Formula	Symmetry	Case	Method	Remark	Debye characteristic temperature from elastic data [K]
tetragonal Ta₂CrCu	P4/mmm, no. 123	-	HSE	-	271.6
cubic CrCd₃	Pm3̄m, no. 221	-	r²SCAN	not the ground state	211.1
monoclinic Pd₂Cd	C2/m, no. 12	in the Pd₂In lattice	GGA-PBEsol	-	265.7
tetragonal WCu₂Al	P4/mmm, no. 123	-	GGA-PBEsol	-	402.1
orthorhombic CrOs₃	Pmmn, no. 59	-	HISS	-	483.6
KCd2InS4	I-42m	-	GGA-PBEsol	-	159.7
orthorhombic Mg₂PAs₃	Cmc2₁, no. 36	-	GAM	-	294.8
monoclinic V₂TaC₂	C2/c, no. 15	-	GGA-PBEsol	-	573.1